Relaxed structures from a DFT study of Ni at the coincidence interface of Ru(0001) with O-terminated α-quartz SiO2(0001)

They can include metastable forms and reference structures, such as a clean host or a free molecule. Learned potentials proposed many of the starting structures, and made any amorphous part.

A periodic cell (NiO48Ru90Si20), relaxed in r2SCAN with the first 25 atoms held:
159
Lattice="9.4652 2.342 0 -6.7608 7.0261 0 0.3336 -0.0335 25.4261" pbc="T T T"
Si 2.09 1.326 21.896
Si 6.592 3.058 21.914
Si 3.557 6.033 21.892
Si -1.089 5.077 21.99
O 6.552 4.449 22.728
O 3.452 4.636 22.679
O 1.813 2.608 22.83
O -4.709 7.048 22.891
O 6.249 1.89 23.028
O -1.665 6.231 23.013
O 3.222 7.204 22.991
O -0.812 3.856 23.058
Ru -3.401 7.061 24.588
Ru -0.599 7.055 24.646
Ru 7.449 2.318 24.739
Ru -0.624 2.4 24.715
Ru 2.076 2.408 24.726
Ru 4.856 2.367 24.683
Ru -1.95 4.682 24.677
Ru 0.694 4.678 24.705
Ru 3.458 4.68 24.659
Ru 6.185 4.686 24.655
Ru 2.101 7.044 24.679
Ru -5.979 7.071 24.673
Ru 4.692 7.06 24.674
Ru 1.761 0.834 1.288
Ru -2.321 3.181 1.303
Ru 0.399 3.177 1.326
Ru 3.114 3.182 1.307
Ru 5.804 3.204 1.319
Ru 8.522 3.177 1.295
Ru -3.664 5.541 1.266
Ru -0.963 5.543 1.287
Ru 1.75 5.52 1.28
Ru 4.46 5.527 1.282
Ru -2.302 7.86 1.279
Ru 0.397 7.866 1.33
Ru 3.085 7.875 1.307
Ru -0.958 2.407 3.446
Ru 1.757 2.407 3.433
Ru 4.449 2.406 3.437
Ru 7.164 2.416 3.445
Ru -2.321 4.755 3.423
Ru 0.402 4.757 3.43
Ru 3.101 4.753 3.441
Ru 5.794 4.761 3.435
Ru -3.656 7.094 3.43
Ru -0.958 7.096 3.438
Ru 1.747 7.087 3.433
Ru 4.456 7.092 3.428
Ru -6.362 7.101 3.451
Ru 1.752 0.849 5.583
Ru -2.313 3.196 5.569
Ru 0.398 3.195 5.589
Ru 3.103 3.196 5.574
Ru 5.798 3.194 5.586
Ru 8.511 3.19 5.57
Ru -3.666 5.538 5.586
Ru -0.957 5.537 5.575
Ru 1.748 5.533 5.579
Ru 4.45 5.539 5.577
Ru -2.31 7.877 5.573
Ru 0.393 7.875 5.585
Ru 3.102 7.878 5.586
Ru 0.405 0.082 7.728
Ru -0.96 2.416 7.699
Ru 1.752 2.408 7.706
Ru 4.458 2.408 7.735
Ru 7.152 2.417 7.704
Ru -2.302 4.757 7.707
Ru 0.389 4.762 7.714
Ru 3.108 4.757 7.729
Ru 5.798 4.752 7.715
Ru -3.656 7.107 7.718
Ru -0.97 7.109 7.723
Ru 1.744 7.106 7.706
Ru 4.453 7.096 7.715
Ru -2.314 3.186 9.819
Ru 0.382 3.18 9.822
Ru 8.504 3.201 9.808
Ru 1.771 5.545 9.836
Ru 3.099 7.885 9.819
Ru 1.769 0.825 9.892
Ru 3.124 3.201 9.861
Ru 5.804 3.185 9.882
Ru 4.434 5.526 9.866
Ru -3.654 5.555 9.855
Ru -0.963 5.569 9.853
Ru -2.317 7.872 9.901
Ru 0.38 7.876 9.868
Ni 0.383 0.082 11.838
Ru 0.437 4.747 11.804
Ru -0.938 2.412 11.866
Ru 1.727 2.423 11.855
Ru 7.272 2.428 11.896
Ru 4.474 2.533 11.944
Ru -2.289 4.655 11.861
Ru 5.808 4.835 11.904
Ru 1.725 7.107 11.867
Ru 4.443 7.166 11.853
Ru 3.023 4.714 11.953
Ru -3.71 6.995 12.045
Ru -0.876 7.056 12.011
O 8.877 2.15 13.441
O -2.24 7.989 13.384
O -3.022 3.652 13.563
O 1.522 4.514 13.579
O -4.552 5.755 13.705
O 0.455 6.904 13.654
O -0.785 2.361 13.825
O 3.919 3.349 13.775
Si -0.312 0.998 14.542
Si 4.477 2.109 14.638
Si -3.72 4.68 14.617
Si 1.051 5.713 14.597
O 1.228 1.224 15.013
O 5.954 2.489 15.136
O 2.283 6.361 15.403
O -2.566 5.423 15.471
O 4.853 6.153 15.64
O 0.019 5.094 15.659
O 3.625 1.559 15.881
O 8.397 2.903 15.907
Si 2.091 1.329 16.374
Si 6.92 2.545 16.428
Si 3.465 6.043 16.447
Si -1.364 4.998 16.471
O -1.557 3.501 17.034
O 3.273 4.565 17.059
O 0.087 8.122 17.118
O -4.794 7 17.224
O 1.658 2.557 17.339
O 6.499 3.674 17.506
O -1.356 6.011 17.724
O 3.44 7.08 17.673
Si 2.372 3.769 18.144
Si -2.226 2.599 18.197
Si -0.71 7.367 18.301
Si -5.485 6.085 18.363
O 1.251 4.714 18.836
O 4.856 1.23 18.892
O 6.113 5.784 18.98
O 2.675 9.11 19.025
O -1.095 2.12 19.249
O 3.304 3.253 19.343
O -4.346 5.792 19.48
O 0.359 7.077 19.47
Si 4.308 2.215 20.042
Si 1.16 5.804 20.037
Si -0.417 0.907 20.075
Si -3.563 4.541 20.145
O 2.626 6.188 20.571
O 0.964 1.369 20.744
O 5.519 3.034 20.71
O -2.119 4.928 20.763
O 3.538 1.364 21.173
O 8.04 2.751 21.239
O 0.361 5.307 21.346
O 5.05 6.306 21.366

A periodic cell (NiO48Ru90Si20), relaxed in r2SCAN with the first 25 atoms held:
159
Lattice="9.4652 2.342 0 -6.7608 7.0261 0 0.3336 -0.0335 25.4261" pbc="T T T"
Si 2.09 1.326 21.896
Si 6.592 3.058 21.914
Si 3.557 6.033 21.892
Si -1.089 5.077 21.99
O 6.552 4.449 22.728
O 3.452 4.636 22.679
O 1.813 2.608 22.83
O -4.709 7.048 22.891
O 6.249 1.89 23.028
O -1.665 6.231 23.013
O 3.222 7.204 22.991
O -0.812 3.856 23.058
Ru -3.401 7.061 24.588
Ru -0.599 7.055 24.646
Ru 7.449 2.318 24.739
Ru -0.624 2.4 24.715
Ru 2.076 2.408 24.726
Ru 4.856 2.367 24.683
Ru -1.95 4.682 24.677
Ru 0.694 4.678 24.705
Ru 3.458 4.68 24.659
Ru 6.185 4.686 24.655
Ru 2.101 7.044 24.679
Ru -5.979 7.071 24.673
Ru 4.692 7.06 24.674
Ru 1.76 0.832 1.29
Ru -2.32 3.177 1.3
Ru 0.399 3.173 1.322
Ru 3.114 3.178 1.306
Ru 5.804 3.201 1.318
Ru 8.52 3.175 1.295
Ru -3.664 5.538 1.264
Ru -0.963 5.538 1.288
Ru 1.75 5.518 1.281
Ru 4.459 5.523 1.282
Ru -2.303 7.857 1.279
Ru 0.396 7.861 1.329
Ru 3.085 7.869 1.312
Ru 1.756 2.398 3.431
Ru 4.448 2.4 3.436
Ru 7.162 2.411 3.444
Ru -2.319 4.746 3.418
Ru 0.4 4.749 3.425
Ru 3.101 4.742 3.44
Ru 5.794 4.751 3.432
Ru -6.363 7.093 3.435
Ru -3.657 7.087 3.434
Ru -0.96 7.086 3.437
Ru 1.746 7.077 3.436
Ru 4.457 7.083 3.429
Ru -0.961 2.399 3.461
Ru 1.752 0.836 5.592
Ru -2.315 3.182 5.571
Ru 0.395 3.183 5.575
Ru 3.103 3.183 5.575
Ru 5.797 3.181 5.597
Ru 8.51 3.177 5.571
Ru -3.667 5.526 5.57
Ru -0.958 5.523 5.585
Ru 1.748 5.521 5.575
Ru 4.448 5.527 5.575
Ru -2.311 7.865 5.572
Ru 0.391 7.861 5.57
Ru 3.1 7.862 5.585
Ru -0.962 2.399 7.713
Ru 1.746 2.395 7.702
Ru 4.452 2.391 7.737
Ru 7.149 2.399 7.701
Ru -2.308 4.74 7.698
Ru 0.386 4.743 7.702
Ru 3.107 4.739 7.731
Ru 5.794 4.734 7.705
Ru -6.357 7.089 7.7
Ru -3.657 7.085 7.729
Ru -0.972 7.088 7.722
Ru 1.737 7.085 7.714
Ru 4.454 7.076 7.722
Ru -2.311 3.155 9.824
Ru 0.373 3.157 9.811
Ru 8.5 3.188 9.806
Ru 1.763 5.509 9.833
Ru 3.092 7.85 9.81
Ru 0.366 7.858 9.849
Ru 1.783 0.827 9.874
Ru 3.109 3.186 9.865
Ru 5.798 3.161 9.892
Ru -3.657 5.534 9.86
Ru -0.969 5.542 9.863
Ru 4.443 5.507 9.871
Ru -2.321 7.849 9.898
Ru 0.416 4.696 11.809
Ru -6.412 7.056 11.807
Ru 1.69 7.071 11.839
Ni -0.935 2.398 11.897
Ru 1.687 2.421 11.865
Ru 7.264 2.43 11.893
Ru 4.42 2.501 11.944
Ru -2.308 4.625 11.858
Ru 5.824 4.79 11.908
Ru 4.421 7.145 11.857
Ru 3.043 4.716 11.96
Ru -3.713 6.956 12.046
Ru -0.856 7.06 12.003
O -2.242 7.958 13.389
O 8.841 2.208 13.57
O -3.01 3.606 13.57
O 1.561 4.555 13.562
O 0.48 6.928 13.642
O -0.615 2.469 13.714
O -4.548 5.716 13.703
O 3.892 3.309 13.777
Si -0.302 1.138 14.554
Si 4.48 2.083 14.642
Si -3.706 4.646 14.615
Si 1.074 5.738 14.59
O 1.243 1.253 15.05
O 5.953 2.491 15.132
O 2.293 6.384 15.416
O -2.557 5.413 15.453
O 0.031 5.098 15.629
O 4.863 6.14 15.652
O 3.646 1.543 15.902
O 8.352 3.137 15.918
Si 2.112 1.33 16.401
Si 6.911 2.639 16.424
Si -1.344 5.031 16.457
Si 3.473 6.05 16.459
O -1.537 3.556 17.072
O 3.263 4.571 17.063
O 0.154 8.225 17.145
O -4.777 6.993 17.238
O 1.677 2.549 17.375
O 6.436 3.752 17.5
O -1.319 6.095 17.663
O 3.456 7.08 17.69
Si -2.241 2.64 18.204
Si 2.373 3.78 18.159
Si -0.673 7.431 18.283
Si -5.485 6.095 18.377
O 1.244 4.725 18.838
O 4.873 1.267 18.881
O 6.099 5.829 18.982
O 2.67 9.128 19.016
O -1.125 2.124 19.256
O 3.306 3.282 19.364
O -4.364 5.82 19.517
O 0.369 7.097 19.465
Si 4.308 2.23 20.042
Si 1.158 5.819 20.036
Si -0.425 0.917 20.074
Si -3.572 4.565 20.161
O 2.627 6.193 20.571
O 0.956 1.377 20.748
O 5.517 3.045 20.717
O -2.12 4.939 20.765
O 3.534 1.364 21.163
O 8.039 2.748 21.24
O 0.358 5.321 21.345
O 5.054 6.309 21.38

A periodic cell (NiO48Ru91Si20, net moment 1.1 μB), relaxed in r2SCAN with the first 25 atoms held:
160
Lattice="9.4652 2.342 0 -6.7608 7.0261 0 0.3336 -0.0335 25.4261" pbc="T T T"
Si 2.09 1.326 21.896
Si 6.592 3.058 21.914
Si 3.557 6.033 21.892
Si -1.089 5.077 21.99
O 6.552 4.449 22.728
O 3.452 4.636 22.679
O 1.813 2.608 22.83
O -4.709 7.048 22.891
O 6.249 1.89 23.028
O -1.665 6.231 23.013
O 3.222 7.204 22.991
O -0.812 3.856 23.058
Ru -3.401 7.061 24.588
Ru -0.599 7.055 24.646
Ru 7.449 2.318 24.739
Ru -0.624 2.4 24.715
Ru 2.076 2.408 24.726
Ru 4.856 2.367 24.683
Ru -1.95 4.682 24.677
Ru 0.694 4.678 24.705
Ru 3.458 4.68 24.659
Ru 6.185 4.686 24.655
Ru 2.101 7.044 24.679
Ru -5.979 7.071 24.673
Ru 4.692 7.06 24.674
Ru 1.761 0.837 1.287
Ru -2.32 3.183 1.299
Ru 0.4 3.18 1.322
Ru 3.114 3.184 1.303
Ru 5.805 3.206 1.314
Ru 8.521 3.179 1.293
Ru -3.663 5.543 1.26
Ru -0.963 5.545 1.283
Ru 1.751 5.523 1.277
Ru 4.46 5.529 1.278
Ru -2.303 7.863 1.276
Ru 0.397 7.867 1.325
Ru 3.085 7.875 1.308
Ru -0.959 2.412 3.442
Ru 1.758 2.412 3.428
Ru 4.45 2.412 3.428
Ru 7.163 2.423 3.441
Ru -2.32 4.76 3.414
Ru 0.402 4.762 3.422
Ru 3.103 4.757 3.432
Ru 5.795 4.765 3.429
Ru -6.363 7.105 3.431
Ru -3.654 7.098 3.425
Ru -0.959 7.1 3.429
Ru 1.747 7.09 3.43
Ru 4.457 7.096 3.42
Ru 1.755 0.856 5.569
Ru -2.312 3.204 5.562
Ru 0.397 3.203 5.566
Ru 3.105 3.203 5.566
Ru 5.802 3.201 5.576
Ru 8.511 3.198 5.562
Ru -3.662 5.546 5.561
Ru -0.958 5.545 5.564
Ru 1.749 5.541 5.566
Ru 4.454 5.548 5.568
Ru -2.308 7.885 5.563
Ru 0.392 7.883 5.563
Ru 3.102 7.884 5.573
Ru 0.403 0.087 7.692
Ru -0.962 2.425 7.691
Ru 1.752 2.422 7.69
Ru 4.462 2.419 7.715
Ru 7.149 2.431 7.704
Ru -2.301 4.768 7.7
Ru 0.385 4.775 7.691
Ru 3.112 4.772 7.703
Ru 5.802 4.757 7.703
Ru -3.642 7.111 7.711
Ru -0.972 7.116 7.708
Ru 1.741 7.117 7.696
Ru 4.46 7.106 7.702
Ru 1.785 0.834 9.82
Ru -2.314 3.19 9.825
Ru 0.377 3.205 9.789
Ru 3.124 3.225 9.82
Ru 8.508 3.223 9.813
Ru 4.452 5.541 9.848
Ru -3.649 5.561 9.847
Ru 1.761 5.556 9.798
Ru 0.368 7.893 9.838
Ru 3.099 7.88 9.798
Ru 5.79 3.192 9.895
Ru -0.973 5.582 9.863
Ru -2.317 7.899 9.921
Ru 0.362 0.061 11.797
Ru 1.73 2.427 11.77
Ru 0.444 4.769 11.79
Ru 1.703 7.132 11.82
Ru 4.444 7.164 11.841
Ru -0.909 2.452 11.873
Ru 7.249 2.468 11.883
Ru -2.315 4.672 11.869
Ru 3.048 4.784 11.869
Ru 5.815 4.82 11.909
Ru 4.383 2.532 11.969
Ru -3.711 7.017 12.023
Ru -0.858 7.09 12.012
O -2.241 7.915 13.43
O 8.853 2.221 13.587
O -2.996 3.572 13.605
O 1.517 4.75 13.641
O -4.58 5.675 13.715
O 0.426 7.079 13.688
O -0.443 2.5 13.957
O 3.491 3.1 14.032
Ni 1.538 2.911 14.157
Si -3.759 4.594 14.62
Si -0.325 1.037 14.66
Si 4.402 1.958 14.712
Si 0.99 5.928 14.663
O 5.83 2.565 15.149
O 1.254 1.165 15.179
O -2.643 5.353 15.513
O 2.207 6.523 15.531
O 4.773 6.085 15.636
O -0.036 5.186 15.661
O 3.694 1.301 16.014
O 8.295 3.022 15.978
Si 6.808 2.6 16.439
Si 2.169 1.162 16.54
Si -1.408 4.997 16.487
Si 3.408 6.016 16.481
O 3.124 4.5 16.968
O -1.523 3.488 17.052
O 0.004 8.156 17.09
O -4.831 6.807 17.277
O 1.731 2.402 17.479
O 6.4 3.715 17.534
O -1.406 6.012 17.737
O 3.455 6.92 17.812
Si -2.238 2.599 18.207
Si 2.366 3.729 18.175
Si -0.737 7.366 18.292
Si 3.936 8.308 18.465
O 4.837 1.218 18.913
O 1.234 4.655 18.866
O 6.126 5.82 18.98
O 2.636 9.048 19.059
O -1.113 2.07 19.238
O 3.378 3.323 19.344
O 0.38 7.057 19.409
O -4.385 5.781 19.588
Si 1.161 5.795 20.031
Si -0.421 0.88 20.089
Si 4.322 2.234 20.051
Si -3.558 4.526 20.184
O 2.627 6.188 20.564
O 0.974 1.355 20.724
O 5.554 3.034 20.689
O -2.11 4.922 20.764
O 3.537 1.393 21.174
O 8.053 2.745 21.268
O 0.355 5.334 21.344
O 5.064 6.258 21.387

A slab (NiO48Ru90Si20), relaxed in r2SCAN with the first 25 atoms held:
159
Lattice="9.4652 2.342 0 -6.7608 7.0261 0 0 0 37.14" pbc="T T F"
Si 2.09 1.326 15.209
Si 6.592 3.058 15.228
Si 3.557 6.033 15.206
Si -1.089 5.077 15.303
O 6.552 4.449 16.041
O 3.452 4.636 15.992
O 1.813 2.608 16.143
O -4.709 7.048 16.205
O 6.249 1.89 16.342
O -1.665 6.231 16.326
O 3.222 7.204 16.305
O -0.812 3.856 16.372
Ru -3.401 7.061 17.901
Ru -0.624 2.4 18.028
Ru 2.076 2.408 18.04
Ru 4.856 2.367 17.996
Ru -1.95 4.682 17.99
Ru 0.694 4.678 18.018
Ru 3.458 4.68 17.973
Ru 6.185 4.686 17.969
Ru 2.101 7.044 17.993
Ru -5.979 7.071 17.987
Ru -0.599 7.055 17.959
Ru 4.692 7.06 17.988
Ru 7.449 2.318 18.052
O -1.027 1.626 6.495
O 3.568 2.669 6.603
O -4.174 4.886 6.571
O 0.58 6.058 6.557
O -0.003 7.231 7.497
O -1.488 2.719 7.588
O 3.102 3.804 7.647
O -4.782 6.006 7.562
Si -0.61 1.427 8.045
Si 4.046 2.577 8.147
Si 0.901 6.044 8.142
Si -3.844 4.816 8.151
O 0.89 1.577 8.554
O 5.559 2.835 8.575
O -2.417 5.199 8.749
O 2.344 6.384 8.731
O 8.151 2.681 8.998
O 4.934 6.064 9.123
O 3.423 1.506 9.179
O 0.187 5.008 9.153
Si 6.695 2.539 9.675
Si 1.922 1.338 9.765
Si -1.273 4.868 9.83
Si 3.468 5.971 9.805
O -0.184 8.07 10.274
O -1.435 3.366 10.4
O 3.211 4.479 10.378
O -4.973 6.907 10.443
O 1.648 2.446 10.915
O 6.556 3.59 10.9
O -1.412 5.906 11.069
O 3.396 6.969 11.071
Si 2.36 3.743 11.549
Si -2.2 2.537 11.562
Si -0.808 7.318 11.564
Si -5.544 6.023 11.676
O 1.245 4.708 12.207
O -1.981 8.202 12.215
O 6.136 5.784 12.269
O 2.642 9.066 12.369
O -1.115 2.094 12.669
O 3.358 3.319 12.732
O -4.346 5.786 12.75
O 0.355 7.098 12.669
Si 1.145 5.861 13.34
Si -0.417 0.86 13.433
Si 4.316 2.203 13.369
Si -3.562 4.539 13.434
O 2.601 6.241 13.905
O 0.984 1.334 14.048
O 5.573 2.991 13.991
O -2.129 4.923 14.083
O 3.552 1.375 14.519
O 8.068 2.717 14.624
O 5.039 6.295 14.645
O 0.337 5.393 14.656
Ru -0.609 0.8 20.034
Ru 2.095 0.8 20.026
Ru -1.986 3.145 20.041
Ru 3.448 3.147 20.046
Ru -3.328 5.505 20.005
Ru -0.628 5.506 20.025
Ru 2.084 5.486 20.018
Ru 4.794 5.492 20.02
Ru -1.967 7.825 20.02
Ru 3.419 7.839 20.046
Ru 0.734 3.143 20.063
Ru 6.14 3.169 20.056
Ru 0.733 7.831 20.069
Ru -0.623 2.37 22.182
Ru 2.091 2.37 22.171
Ru 4.785 2.369 22.171
Ru 7.498 2.381 22.183
Ru -1.984 4.718 22.16
Ru 0.739 4.718 22.169
Ru 3.438 4.715 22.175
Ru 6.13 4.725 22.176
Ru 2.083 7.049 22.171
Ru -6.028 7.063 22.184
Ru -3.321 7.056 22.163
Ru -0.623 7.057 22.17
Ru 4.791 7.055 22.163
Ru -0.618 0.811 24.319
Ru 2.087 0.81 24.322
Ru -1.972 3.155 24.318
Ru 0.732 3.155 24.328
Ru 3.438 3.155 24.318
Ru 6.139 3.154 24.323
Ru -3.326 5.497 24.322
Ru -0.622 5.495 24.312
Ru 2.085 5.494 24.319
Ru 4.787 5.498 24.318
Ru -1.971 7.837 24.319
Ru 0.731 7.838 24.325
Ru 3.438 7.836 24.321
Ru -3.323 7.059 26.45
Ru 2.088 7.058 26.449
Ru -0.622 2.373 26.453
Ru 2.087 2.374 26.452
Ru 4.793 2.373 26.456
Ru 7.492 2.374 26.454
Ru -1.971 4.714 26.451
Ru 0.733 4.717 26.452
Ru 3.436 4.713 26.46
Ru 6.14 4.719 26.454
Ru -6.027 7.058 26.453
Ru -0.621 7.058 26.451
Ru 4.787 7.057 26.451
Ru -0.601 0.799 28.568
Ru 2.066 0.804 28.57
Ru 3.445 3.145 28.593
Ru -1.974 3.155 28.592
Ru 0.733 3.16 28.588
Ru 6.145 3.167 28.594
Ru -3.318 5.494 28.588
Ru -0.62 5.497 28.583
Ru 2.086 5.495 28.591
Ru 4.778 5.494 28.593
Ru -1.97 7.839 28.594
Ru 0.728 7.834 28.586
Ru 3.439 7.86 28.572
Ru -0.622 2.355 30.627
Ru 2.08 2.358 30.627
Ru 4.827 2.389 30.638
Ru 7.512 2.378 30.626
Ru -1.942 4.697 30.637
Ru 0.737 4.748 30.637
Ru 3.43 4.678 30.64
Ru 6.111 4.741 30.638
Ru -0.652 7.045 30.636
Ni -6.028 7.058 30.61
Ru -3.339 7.07 30.627
Ru 2.106 7.069 30.626
Ru 4.775 7.073 30.627

A slab (NiO48Ru90Si20, net moment 1 μB), relaxed in r2SCAN with the first 25 atoms held:
159
Lattice="9.4652 2.342 0 -6.7608 7.0261 0 0 0 37.14" pbc="T T F"
Si 2.09 1.326 15.209
Si 6.592 3.058 15.228
Si 3.557 6.033 15.206
Si -1.089 5.077 15.303
O 6.552 4.449 16.041
O 3.452 4.636 15.992
O 1.813 2.608 16.143
O -4.709 7.048 16.205
O 6.249 1.89 16.342
O -1.665 6.231 16.326
O 3.222 7.204 16.305
O -0.812 3.856 16.372
Ru -3.401 7.061 17.901
Ru -0.624 2.4 18.028
Ru 2.076 2.408 18.04
Ru 4.856 2.367 17.996
Ru -1.95 4.682 17.99
Ru 0.694 4.678 18.018
Ru 3.458 4.68 17.973
Ru 6.185 4.686 17.969
Ru 2.101 7.044 17.993
Ru -5.979 7.071 17.987
Ru -0.599 7.055 17.959
Ru 4.692 7.06 17.988
Ru 7.449 2.318 18.052
O -1.025 1.633 6.493
O 3.567 2.668 6.6
O -4.173 4.886 6.568
O 0.579 6.058 6.556
O 0 7.234 7.495
O -1.49 2.722 7.588
O 3.101 3.803 7.645
O -4.782 6.006 7.56
Si -0.611 1.43 8.044
Si 4.045 2.576 8.144
Si -3.843 4.816 8.148
Si 0.902 6.046 8.14
O 0.888 1.582 8.556
O 5.558 2.833 8.572
O -2.417 5.201 8.747
O 2.346 6.384 8.727
O 8.15 2.682 8.992
O 4.936 6.063 9.12
O 3.421 1.505 9.176
O 0.188 5.013 9.154
Si 6.695 2.539 9.671
Si 1.921 1.339 9.764
Si -1.273 4.871 9.829
Si 3.47 5.97 9.802
O -0.18 8.072 10.274
O -1.434 3.369 10.4
O 3.213 4.478 10.375
O -4.976 6.908 10.441
O 1.651 2.445 10.916
O 6.557 3.592 10.895
O -1.415 5.91 11.067
O 3.398 6.967 11.069
Si 2.361 3.745 11.549
Si -2.199 2.537 11.56
Si -0.809 7.321 11.562
Si -5.543 6.021 11.674
O 4.779 1.183 12.21
O 1.246 4.712 12.203
O 6.138 5.781 12.27
O 2.643 9.062 12.37
O -1.113 2.091 12.664
O 3.358 3.325 12.735
O -4.343 5.785 12.746
O 0.35 7.098 12.671
Si 1.144 5.862 13.339
Si -0.417 0.858 13.432
Si 4.315 2.206 13.368
Si -3.561 4.538 13.432
O 2.6 6.242 13.905
O 0.984 1.334 14.049
O 5.572 2.991 13.991
O -2.129 4.923 14.083
O 3.551 1.375 14.516
O 8.067 2.717 14.623
O 5.039 6.296 14.644
O 0.337 5.391 14.655
Ru -0.61 0.801 20.036
Ru 2.095 0.801 20.027
Ru -1.985 3.144 20.04
Ru 3.448 3.147 20.047
Ru -3.328 5.504 20.005
Ru -0.628 5.506 20.025
Ru 2.084 5.487 20.02
Ru 4.795 5.492 20.02
Ru -1.968 7.825 20.02
Ru 3.42 7.838 20.047
Ru 0.734 3.143 20.062
Ru 6.14 3.17 20.054
Ru 0.733 7.831 20.067
Ru -0.624 2.369 22.183
Ru 2.09 2.369 22.178
Ru 4.784 2.37 22.17
Ru 7.499 2.381 22.184
Ru -1.984 4.717 22.159
Ru 0.739 4.719 22.168
Ru 3.438 4.715 22.177
Ru 6.131 4.724 22.18
Ru 2.083 7.049 22.177
Ru -6.029 7.064 22.177
Ru -3.321 7.057 22.164
Ru -0.622 7.057 22.169
Ru 4.791 7.053 22.166
Ru -0.617 0.813 24.324
Ru 2.086 0.806 24.326
Ru 6.141 3.15 24.327
Ru -1.968 3.155 24.323
Ru 0.728 3.155 24.325
Ru 3.438 3.155 24.318
Ru -3.326 5.496 24.313
Ru -0.621 5.496 24.311
Ru 2.083 5.495 24.319
Ru 4.787 5.5 24.318
Ru -1.975 7.837 24.318
Ru 0.729 7.84 24.322
Ru 3.439 7.839 24.325
Ru -0.622 2.354 26.445
Ru 4.788 2.37 26.448
Ru 7.511 2.383 26.445
Ru -1.964 4.721 26.45
Ru 0.728 4.719 26.446
Ru 3.437 4.716 26.45
Ru -6.044 7.068 26.444
Ru -0.627 7.061 26.45
Ru 4.791 7.059 26.448
Ru 2.09 2.376 26.455
Ru 6.136 4.72 26.452
Ru -3.323 7.049 26.452
Ru 2.085 7.052 26.453
Ni -0.619 0.812 28.557
Ru 2.076 0.811 28.582
Ru -1.966 3.148 28.582
Ru 0.725 3.146 28.581
Ru 3.462 3.16 28.588
Ru 6.153 3.153 28.581
Ru -3.314 5.482 28.592
Ru -0.611 5.512 28.591
Ru 2.076 5.473 28.586
Ru 4.772 5.515 28.587
Ru -1.988 7.838 28.592
Ru 0.736 7.846 28.582
Ru 3.433 7.85 28.582
Ru -0.623 2.36 30.615
Ru 2.098 2.389 30.612
Ru 4.815 2.377 30.637
Ru 7.509 2.381 30.614
Ru -1.94 4.708 30.635
Ru 0.721 4.692 30.637
Ru 3.437 4.718 30.646
Ru 6.123 4.722 30.611
Ru -3.348 7.038 30.635
Ru 2.09 7.04 30.61
Ru -6.041 7.069 30.614
Ru -0.627 7.091 30.635
Ru 4.774 7.079 30.638
